Formula & Symmetry & Case & Theory & Remark & Result \\
\hline
ZrB$_{2}$ & P6/mmm & substitutional osmium on the boron site ($\mathrm{Os_{B}}$) & PBEsol on r2SCAN geometries & not checked against measurements; may not be converged with the cell's size & solution energy (against bulk Os and bulk B) 6.68 eV \\
β-Si$_{3}$N$_{4}$(0001) with 6.0 NH$_{2}$ and 6.0 NH groups per nm², F-substituted at 4.0 NH$_{2}$ sites per nm² & - & one impact of a neutral 25 eV Ar atom, along the surface normal, aiming point 0.1 Å from the uppermost Si atom, trajectory missing H 0.8 Å above the top by 0.54 Å and N at the top by 0.95 Å, 0 K slab, depth d > 0 below the host's highest atom, d < 0 above it & r2SCAN molecular dynamics & one trajectory, not a mean & distance from the projectile to its nearest atom (at 1.2 fs) 2.97 Å; distance from the projectile to its nearest atom (at 7.1 fs) 2.34 Å; distance from the projectile to its nearest atom (at 13 fs) 1.76 Å; distance from the projectile to its nearest atom (at 19.1 fs) 1.48 Å; distance from the projectile to its nearest atom (at 26.2 fs) 1.94 Å; distance from the projectile to its nearest atom (at 34.8 fs) 2.16 Å \\
Ti at the coincidence interface of Ru(0001) with N-terminated WC-type TaN(0001) & - & one solute atom per 1.01 nm², matched at 16:13 surface cells, rotated by 13.9°, TaN strained by 2.2% and 2.2% & DFT-r2SCAN & not checked against measurements; an idealized interface, with no sites tried inside the TaN; the fracture surfaces are metastable & free-surface segregation energy from a substitutional site in bulk Ru (negative if bound) (solute on the Ru fracture surface) -0.54 eV \\
OH-functionalized amorphous SiO$_{2}$ at 4.1 OH/nm² & - & etch step (*O)3SiF + HF(g) + iPrOH(g) → (*O)2SiF2 + *OH + CH3(CH(CH3)(OH))(g) (HF breaking the Si-O back bond, with iPrOH as the proton's relay), at the silicon atom that originally has one 1.58 Å Si-F bond and 1.60, 1.61 and 1.63 Å Si-O bonds, losing the 1.61 Å bond, 1.45 nm² per cell & transition-state theory on rev-vdW-DF2//r2SCAN+rVV10 & r2SCAN+rVV10 missed its lab check on barriers; a higher saddle may lie on the way; one patch of a glass that a learned potential made; one site of one small amorphous model; the reference surface relaxed to a lower form; the surface is metastable, as it has a lower form & log10 of the rate constant of crossing the barrier in s⁻¹ (from the adsorbed state, 25 °C) -5.7; log10 of the rate constant of crossing the barrier in s⁻¹ (from the adsorbed state, 250 °C) 2.0; log10 of the rate constant of crossing the barrier in s⁻¹ (from the adsorbed state, 600 °C) 6.0 \\
complex of one oxygen vacancy and 2 hydrogen atoms near the a-ZrO$_{2}$/a-SiO$_{2}$ interface & - & d$_{int}$ = 0.3 Å (in a-ZrO$_{2}$, from interface #1) & DFT-HSE06 & one site in one model; a lower structure may be missing; the passivant doesn't stay bonded at the defect; a nearby site is lower; a lower state of another sort isn't counted; an unsure charge correction; not checked against measurements & binding energy (positive if bound) relative to 2 separate atoms of interstitial H 4.0 Å into the amorphous SiO2 (Fermi level at the VBM of amorphous ZrO2) 1.23 eV \\
reaction Ni(iPr-amd)2* + H* → Ni(iPr-amd)* + HiPr-amd* on Al-terminated Ni2Al3(10-11) & - & HiPr-amd: N,N'-diisopropylacetamidine, iPr-amd: N,N'-diisopropylacetamidinate & r2SCAN+rVV10//rev-vdW-DF2 & the same calculation in rev-vdW-DF2 missed its lab check; the barrier may be far too high, as the path may not begin at the reactant's lowest pose & activation barrier from the separately adsorbed reactants 1.87 eV \\
4H-SiC & - & scandium–gallium defect pair ($\mathrm{Sc_{Si}}$–$\mathrm{Ga_{Si}}$), ground-state structure at each charge state q & DFT-r2SCAN & the pair may not be bound; not checked against measurements & lowest principal value of the elastic dipole (positive if it expands the crystal) (charge -2, Fermi level at the valence band top) 18.6 eV; middle principal value of the elastic dipole (positive if it expands the crystal) (charge -2, Fermi level at the valence band top) 20.4 eV; highest principal value of the elastic dipole (positive if it expands the crystal) (charge -2, Fermi level at the valence band top) 22.5 eV \\
F-terminated monoclinic HfO$_{2}$(001) (7.6 bridging F/nm²) & - & Cl atom (bonded to Zr, and to Hf of the surface; one of 2 alike) of intact adsorbed ZrCl4, at a coverage of 0.95/nm² & r2SCAN on r2SCAN+rVV10 geometries & one of several forms of this termination; the surface is metastable, as it has a lower form & Bader charge of Cl (ground state) -0.63 e; Bader charge of Cl (with the core hole, counting its charge) 0.06 e; adsorbate's gain of Bader electrons with the core hole (which overstates the charge transfer) 0.18 \\
ordered Ga$_{0.875}$Al$_{0.125}$As & F-43m & substitutional barium on the aluminum site ($\mathrm{Ba_{Al}}$), chemically ordered alloy & DFT-r2SCAN & - & distance from the Ba atom to its nearest neighbour, As (charge +1) 2.88 Å; displacement of the Ba atom from the lattice site (charge +1) 1.11 Å; distance from the Ba atom to its nearest neighbour, As (charge 0) 2.90 Å; displacement of the Ba atom from the lattice site (charge 0) 0.99 Å; distance from the Ba atom to its nearest neighbour, As (charge -1) 2.93 Å; displacement of the Ba atom from the lattice site (charge -1) 0.97 Å \\
bare Ir(111) & - & band of the symmetric C-H stretch of CH3 bonded to C (one mode per cell) at the reacting site before the step Et* + H* → C2H6 (earlier: C2H6 dissociates at a bond to H), 1.0 nm² cell & r2SCAN+rVV10 & such values missed their lab check in r2SCAN+rVV10 & harmonic wavenumber 2942 cm-1; anharmonic wavenumber (Morse estimate) 2803 cm-1; harmonic wavenumber with D in place of H 2114 cm-1 \\
Si & - & manganese–boron defect pair ($\mathrm{Mn_{i}}$–$\mathrm{B_{Si}}$), M$_{tot}$ = 5 μ_B at q = +1, M$_{tot}$ = 4 μ_B at q = 0 & HISS & such values missed their lab check & emission width at 0 K (electron capture at charge +1) 0.10 eV; emission width at 0 K (hole capture at charge 0) 0.13 eV \\
AlN & - & vacancy–gallium defect pair ($\mathrm{V_{Al}}$–$\mathrm{Ga_{Al}}$), charge 0, spin 3/2, about Cs symmetry, nucleus: Al with 4 N at 1.86 to 1.89 Å, 3.76 Å from the atom with the most spin, mean of 2 alike & DFT-HSE06 & the isotropic part lacks core polarization & principal ²⁷Al hyperfine value (smallest in size) -7.40 MHz; principal ²⁷Al hyperfine value (middle in size) -8.68 MHz; principal ²⁷Al hyperfine value (largest in size) -8.76 MHz \\
adsorbed MoO$_{2}$I$_{2}$ on Mo(110) with preadsorbed CO at 10.7 per nm² & - & simulation cell of 1.12 nm² in the surface plane & RPBE//rev-vdW-DF2 & the same calculation in rev-vdW-DF2 missed its lab check on clean surfaces; the layer rearranges into a higher form than its reference, and a lower one may exist; it may split as it lands & change in adsorption energy from the clean surface (positive if weaker) 6.10 eV \\
zinc interstitial in amorphous W$_{39}$Si$_{23}$N$_{38}$ & - & initially placed in the largest voids and relaxed, averaged over sites & PBEsol on r2SCAN geometries & the same calculation in r2SCAN missed its lab check; a learned potential made the glass; the glass settled further at some sites; single hops understate the barrier to diffusion & barrier of the easiest single hop 1.40 eV \\
bond-breaking step CH$_{3}$OH* → CH$_{3}$O* + hydrogen adatom on ruthenium (0001) with a preadsorbed CO density of 9.8 nm⁻² & - & simulation cell of 1.02 nm² in the surface plane & harmonic transition-state theory on r2SCAN+rVV10//rev-vdW-DF2 & the same calculation in rev-vdW-DF2 missed its lab check on clean surfaces' barriers; the barrier may be too high, as the path starts above the reactants' lowest state & log10 of the forward rate constant in s⁻¹ (200 °C) 3.8; log10 of the forward rate constant in s⁻¹ (300 °C) 5.5; log10 of the forward rate constant in s⁻¹ (400 °C) 6.6; log10 of the backward rate constant in s⁻¹ (300 °C, per site at unit coverages) 0.5 \\
In$_{2}$O$_{3}$ (amorphous) & - & reaction In-O + HCl → In-Cl + H-O of one molecule with one In-O bond, at one representative 2.24 Å In–O bond, attacked In coordinated by 6 O, leaving O by 4 In at 90°, 110° and 167° to that bond & r2SCAN+rVV10 & this method missed its lab check on reaction energies; a learned potential made the glass; other bonds change too; the search is unsure in glasses with a metal; the molecule falls apart with no barrier; includes a lasting rearrangement of the glass & free energy of reaction (each gas at 1 bar, 25 °C) 1.96 eV; free energy of reaction (each gas at 1 bar, 400 °C) 2.60 eV; free energy of reaction (each gas at 1 bar, 900 °C) 3.42 eV \\
intermediate of the gas-phase ligand exchange NiCp(NO) + AlCl3 → NiCl(NO) + AlCpCl2 & - & on the singlet surface, new bonds made with the old ones still present & PW6B95-D3(BJ)//ωB97X-D3(BJ) & not checked against measurements; spin-contaminated & enthalpy at 298 K relative to the separated reactants -42.2 kJ/mol \\
a-InGaO (In:Ga = 2:1) & - & O atom (of those within 4 Å) whose 1s level changes most at an O vacancy (charge 0) & HSE06 ΔSCF on r2SCAN geometries & not checked against measurements; a learned potential made the glass; some sites may ionize in a larger cell; some sites aren't minima in HSE06; some sites include a lasting rearrangement of the glass & core-level O 1s binding-energy shift (relative to its element's mean in the defect-free film, mean over 29 sites) 0.02 eV; core-level O 1s binding-energy shift (relative to its element's mean in the defect-free film, lowest of 29 sites) -0.71 eV; core-level O 1s binding-energy shift (relative to its element's mean in the defect-free film, highest of 29 sites) 0.89 eV; scatter (1σ) of the core-level O 1s binding-energy shift (over 29 sites) 0.43 eV; core-level O 1s binding-energy shift (relative to its element's mean in the defect-free film, mean over the 4 sites where it's bonded to 2 In and 1 Ga) -0.42 eV; core-level O 1s binding-energy shift (relative to its element's mean in the defect-free film, mean over the 6 sites where it's bonded to 2 In and 2 Ga) 0.14 eV \\
Mo$_{2}$C & Pbcn & ζ-Fe$_{2}$N type, a < c < b, tensile σ along [100] only, all other stress components zero & DFT-r2SCAN & - & Young's modulus (at small strain) 331 GPa \\
monoclinic ZrO2 & P21/c & Si on Zr's site next to Ta on Zr's site, charge 0, spin 1/2, about C1 symmetry, nucleus: Zr with 7 O at 2.04 to 2.28 Å, 3.47 Å from the atom with the most spin & DD-PBE0 on HSE06 geometries & hardly checked against measurements for such a metal; this charge is never the stable one; the isotropic part is numerically unsure by about 3 MHz; the isotropic part lacks core polarization & isotropic ⁹¹Zr hyperfine coupling a -7.66 MHz \\
W & Im-3m & Ar on W's site at the ⟨100⟩ edge dislocation, dislocation with b = ⟨100⟩ lying along ⟨011⟩ in the (011) slip plane, defect–image distance 8.9 Å along the line & DFT-PBEsol & - & distance from Ar to its nearest atom (at the core) 2.51 Å; Löwdin charge of Ar (at the core) 0.33 e; distance of its best site from the core's centre 1.5 Å; excess Voronoi volume of its best site in the clean core 24.5 % \\
α-Al$_{2}$O$_{3}$ & R-3c & oxygen divacancy ($\mathrm{V_{O}}$–$\mathrm{V_{O}}$), M$_{tot}$ = 0 μ_B at q = 0, M$_{tot}$ = 1 μ_B at q = -1 & DD-r2SCAN & such values missed their lab check & vertical emission energy if radiative (electron capture at charge 0) 0.75 eV; vertical photoionization energy (electron release from charge -1) 3.25 eV; vertical emission energy if radiative (hole capture at charge -1) 6.90 eV; vertical photoionization energy (hole release from charge 0) 9.40 eV \\
sublimation 1/2 Ga2(C7H17N2O)2(Me)4(s) → GaC9H23N2O(g) (C7H17N2O has SMILES CN(C)CC([O-])CN(C)C) & - & molecular crystal in P-1, 1 formula unit in the primitive cell, hypothetical structure modelled on the In analogue, disorder replaced by one ordered configuration & rev-vdW-DF2 & this method missed its lab check on differences between like compounds; probably too high, as the crystal has no thermal expansion or disorder & sublimation entropy at 298 K and 1 bar 231 J/(mol K) \\
amorphous In-Ga-Zn-O (In:Ga:Zn = 2:1:3) & - & O atom (bonded to 4 Zn; 2.93 Å from the defect) at interstitial H (charge -1; as H on metal; nearest metals Zn at 1.7 Å, Zn at 1.7 Å, Zn at 2.6 Å, Zn at 2.7 Å and Zn at 3.0 Å) & DFT-r2SCAN & not checked against measurements; a learned potential made the glass; usually not the lowest form at this charge; includes a lasting rearrangement of the glass; without the cell's charged background, about 0.2 eV higher per unit of positive charge; with the core hole its sign may differ & initial-state O 1s binding-energy shift (relative to its element's mean in the defect-free film) -0.42 eV; initial-state O 1s binding-energy shift (relative to the same atom without the defect) 0.03 eV \\